Calculated properties

Ni6RhGa [C2/m, monoclinic] was studied in r²SCAN, where its 4p-projected electron count per Ga site in the occupied bands equals 2.7 and its occupied Ga 4p band centre relative to E_F equals -4.36 eV.

InAl4Sb5 [Imm2, orthorhombic] was studied in r2SCAN+rVV10, where its 5p-projected electron count per Sb site in the occupied bands equals 3.6 and its VBM-referenced center of mass of the occupied Sb 5p partial DOS equals -2.64 eV.

spinel HgAl2S4 was studied in r²SCAN, where its 5d-projected electron count per Hg site in the occupied bands equals 9.9, its VBM-referenced center of mass of the occupied Hg 5d partial DOS equals -6.28 eV, its 3p-projected electron count per Al site in the occupied bands equals 1.7, its 3p-projected electron count per S site in the occupied bands equals 4.8 and its VBM-referenced center of mass of the occupied S 3p partial DOS equals -2.57 eV.

Within r2SCAN+rVV10, InSb3F18 [P-3c1] is found to have a 5p-projected electron count per Sb site in the occupied bands of 0.8, a VBM-referenced center of mass of the occupied Sb 5p partial DOS of -3.49 eV, a 2p-projected electron count per F site in the occupied bands of 5.5 and a VBM-referenced center of mass of the occupied F 2p partial DOS of -1.61 eV.

Rb6UMo4O18 [C2/c, monoclinic] was studied in r²SCAN, where its 4d-projected electron count per Mo site in the occupied bands equals 3.5, its VBM-referenced center of mass of the occupied Mo 4d partial DOS equals -3.22 eV, its 2p-projected electron count per O site in the occupied bands equals 4.8 and its VBM-referenced center of mass of the occupied O 2p partial DOS equals -1.62 eV.

Rb3Tl2Br9 [P-3m1, trigonal] was studied in r2SCAN+rVV10, where its 4p-projected electron count per Rb site in the occupied bands equals 6.0, its VBM-referenced center of mass of the occupied Rb 4p partial DOS equals -9.38 eV, its 6s-projected electron count per Tl site in the occupied bands equals 1.1, its VBM-referenced center of mass of the occupied Tl 6s partial DOS equals -5.79 eV, its 6p-projected electron count per Tl site in the occupied bands equals 1.5 and its 4p-projected electron count per Br site in the occupied bands equals 5.4.

Within r²SCAN, antiperovskite Mn3NiN is found to have a 3d-projected electron count per Mn site in the occupied bands of 5.5, an occupied Mn 3d band centre relative to E_F of -3.12 eV, a 3d-projected electron count per Ni site in the occupied bands of 8.9, an occupied Ni 3d band centre relative to E_F of -1.62 eV, a 2p-projected electron count per N site in the occupied bands of 4.4 and an occupied N 2p band centre relative to E_F of -6.57 eV.

Within r2SCAN+U+rVV10, TiBr2 [P-3m1, trigonal] is found to have a 3d-projected electron count per Ti site in the occupied bands of 2.7, a VBM-referenced center of mass of the occupied Ti 3d partial DOS of -1.19 eV, a 4p-projected electron count per Br site in the occupied bands of 5.5 and a VBM-referenced center of mass of the occupied Br 4p partial DOS of -3.81 eV.

C4H6N2O [C2/c, monoclinic] was studied in r2SCAN+rVV10, where its 2p-projected electron count per N site in the occupied bands equals 3.6 and its VBM-referenced center of mass of the occupied N 2p partial DOS equals -4.72 eV.

Er5Co2Te2 [Cmcm] was studied in r²SCAN, where its 5d-projected electron count per Er site in the occupied bands equals 2.1, its occupied Er 5d band centre relative to E_F equals -2.15 eV, its 3d-projected electron count per Co site in the occupied bands equals 7.9, its occupied Co 3d band centre relative to E_F equals -1.93 eV, its 5s-projected electron count per Te site in the occupied bands equals 1.7 and its occupied Te 5s band centre relative to E_F equals -12.37 eV.

La3YS4 [C2/m, monoclinic] was studied in r²SCAN, where its 5d-projected electron count per La site in the occupied bands equals 2.1, its 4f-projected electron count per La site in the occupied bands equals 0.2, its occupied La 4f band centre relative to E_F equals -2.43 eV, its 4d-projected electron count per Y site in the occupied bands equals 2.0, its 3p-projected electron count per S site in the occupied bands equals 4.5 and its occupied S 3p band centre relative to E_F equals -4.84 eV.

Within r2SCAN+U, LuNiO3 [Imma] is found to have a 5d-projected electron count per Lu site in the occupied bands of 1.2, an occupied Lu 5d band centre relative to E_F of -3.82 eV, a 4f-projected electron count per Lu site in the occupied bands of 14, an occupied Lu 4f band centre relative to E_F of -2.98 eV, a 3d-projected electron count per Ni site in the occupied bands of 8.1 and an occupied Ni 3d band centre relative to E_F of -3.82 eV.

Within r²SCAN, ZrNbAs [I4/mmm] is found to have a 4d-projected electron count per Zr site in the occupied bands of 3.2, an occupied Zr 4d band centre relative to E_F of -2.62 eV, a 4d-projected electron count per Nb site in the occupied bands of 4.3, an occupied Nb 4d band centre relative to E_F of -2.61 eV, a 4s-projected electron count per As site in the occupied bands of 1.4 and an occupied As 4s band centre relative to E_F of -12.42 eV.

Ba3Au8Ga3 [C2/m, monoclinic] was studied in r²SCAN, where its 4p-projected electron count per Ga site in the occupied bands equals 2.5 and its occupied Ga 4p band centre relative to E_F equals -3.22 eV.

Within r2SCAN+rVV10, C12H21NO2 [Cc] is found to have a 2p-projected electron count per C site in the occupied bands of 2.9, a VBM-referenced center of mass of the occupied C 2p partial DOS of -3.80 eV, a 1s-projected electron count per H site in the occupied bands of 0.7, a VBM-referenced center of mass of the occupied H 1s partial DOS of -4.39 eV, a 2p-projected electron count per O site in the occupied bands of 4.8 and a VBM-referenced center of mass of the occupied O 2p partial DOS of -3.23 eV.

IrPdSn4 [P4/mmm] was studied in r²SCAN, where its 5p-projected electron count per Sn site in the occupied bands equals 2.5 and its occupied Sn 5p band centre relative to E_F equals -3.83 eV.

LaNiPdSnSb [P4/nmm, tetragonal] was studied in r²SCAN, where its 5d-projected electron count per La site in the occupied bands equals 2.2, its occupied La 5d band centre relative to E_F equals -2.36 eV, its 4f-projected electron count per La site in the occupied bands equals 0.2, its occupied La 4f band centre relative to E_F equals -1.71 eV, its 3d-projected electron count per Ni site in the occupied bands equals 9.0 and its occupied Ni 3d band centre relative to E_F equals -1.69 eV.

Na3Ce2PuS6 [C2/m, monoclinic] was studied in r²SCAN, where its 3p-projected electron count per S site in the occupied bands equals 4.8 and its VBM-referenced center of mass of the occupied S 3p partial DOS equals -3.17 eV.

La3Cu2Ag4 [C2/m, monoclinic] was studied in r²SCAN, where its 5d-projected electron count per La site in the occupied bands equals 2.3, its occupied La 5d band centre relative to E_F equals -2.08 eV, its 4f-projected electron count per La site in the occupied bands equals 0.2, its occupied La 4f band centre relative to E_F equals -1.84 eV, its 3d-projected electron count per Cu site in the occupied bands equals 9.7 and its occupied Cu 3d band centre relative to E_F equals -2.82 eV.

ThGe2 [Cmcm, orthorhombic] was studied in r²SCAN, where its 6d-projected electron count per Th site in the occupied bands equals 2.8, its occupied Th 6d band centre relative to E_F equals -2.66 eV, its 5f-projected electron count per Th site in the occupied bands equals 0.5, its occupied Th 5f band centre relative to E_F equals -1.71 eV, its 4s-projected electron count per Ge site in the occupied bands equals 1.4 and its occupied Ge 4s band centre relative to E_F equals -8.21 eV.

Within r2SCAN+U, Rb2PdPu3O12 [R-3] is found to have a 4p-projected electron count per Rb site in the occupied bands of 6.0, a VBM-referenced center of mass of the occupied Rb 4p partial DOS of -10.01 eV, a 4d-projected electron count per Pd site in the occupied bands of 7.7, a VBM-referenced center of mass of the occupied Pd 4d partial DOS of -3.75 eV, a 6d-projected electron count per Pu site in the occupied bands of 1.6 and a VBM-referenced center of mass of the occupied Pu 6d partial DOS of -3.74 eV.

Within r2SCAN+rVV10, Cs3Sb2 [C2/c, monoclinic] is found to have a 5p-projected electron count per Cs site in the occupied bands of 6.0, an occupied Cs 5p band centre relative to E_F of -9.85 eV, a 5s-projected electron count per Sb site in the occupied bands of 1.8, an occupied Sb 5s band centre relative to E_F of -8.38 eV, a 5p-projected electron count per Sb site in the occupied bands of 4.1 and an occupied Sb 5p band centre relative to E_F of -1.47 eV.

C14H14N2O4S [P-1, triclinic] was studied in r2SCAN+rVV10, where its 2p-projected electron count per N site in the occupied bands equals 2.8, its VBM-referenced center of mass of the occupied N 2p partial DOS equals -6.64 eV, its 3p-projected electron count per S site in the occupied bands equals 1.5 and its VBM-referenced center of mass of the occupied S 3p partial DOS equals -7.51 eV.

Within r²SCAN, CoIr3 [Pmm2, orthorhombic] is found to have a 3d-projected electron count per Co site in the occupied bands of 7.6, an occupied Co 3d band centre relative to E_F of -2.92 eV, a 5d-projected electron count per Ir site in the occupied bands of 7.9 and an occupied Ir 5d band centre relative to E_F of -3.92 eV.

La12Ni5Sn [Immm, orthorhombic] was studied in r²SCAN, where its 5s-projected electron count per Sn site in the occupied bands equals 1.4, its occupied Sn 5s band centre relative to E_F equals -7.16 eV, its 5p-projected electron count per Sn site in the occupied bands equals 3.0 and its occupied Sn 5p band centre relative to E_F equals -1.81 eV.

Within r²SCAN, Ta4AlSiC2 [P-6m2, hexagonal] is found to have a 2p-projected electron count per C site in the occupied bands of 3.2 and an occupied C 2p band centre relative to E_F of -5.25 eV.

V2FeCoIr2Al2 [P-4m2, tetragonal] was studied in r²SCAN, where its 5d-projected electron count per Ir site in the occupied bands equals 8.0, its occupied Ir 5d band centre relative to E_F equals -4.04 eV, its 3p-projected electron count per Al site in the occupied bands equals 2.6 and its occupied Al 3p band centre relative to E_F equals -4.24 eV.

Within r²SCAN, Mg3RhAg2 [P-3m1] is found to have a 4d-projected electron count per Rh site in the occupied bands of 9.0, an occupied Rh 4d band centre relative to E_F of -1.91 eV, a 4d-projected electron count per Ag site in the occupied bands of 9.9 and an occupied Ag 4d band centre relative to E_F of -5.44 eV.

MgPd2Zn2 [C2/m, monoclinic] was studied in r²SCAN, where its 4d-projected electron count per Pd site in the occupied bands equals 9.6, its occupied Pd 4d band centre relative to E_F equals -3.18 eV, its 3d-projected electron count per Zn site in the occupied bands equals 10 and its occupied Zn 3d band centre relative to E_F equals -7.42 eV.

Within r²SCAN, CaRh4Si3 [P4/mmm, tetragonal] is found to have a 4d-projected electron count per Rh site in the occupied bands of 8.4, an occupied Rh 4d band centre relative to E_F of -2.86 eV, a 3p-projected electron count per Si site in the occupied bands of 2.8 and an occupied Si 3p band centre relative to E_F of -3.86 eV.

PbBOF3 [P21/c, monoclinic] was studied in r2SCAN+rVV10, where its 2p-projected electron count per O site in the occupied bands equals 4.9, its VBM-referenced center of mass of the occupied O 2p partial DOS equals -2.66 eV, its 2p-projected electron count per F site in the occupied bands equals 5.6 and its VBM-referenced center of mass of the occupied F 2p partial DOS equals -3.24 eV.

Within r2SCAN+rVV10, La6GaSb2 [P-62m, hexagonal] is found to have a 5d-projected electron count per La site in the occupied bands of 2.2, an occupied La 5d band centre relative to E_F of -1.62 eV, a 4f-projected electron count per La site in the occupied bands of 0.1, an occupied La 4f band centre relative to E_F of -1.28 eV, a 4s-projected electron count per Ga site in the occupied bands of 1.2 and an occupied Ga 4s band centre relative to E_F of -5.80 eV.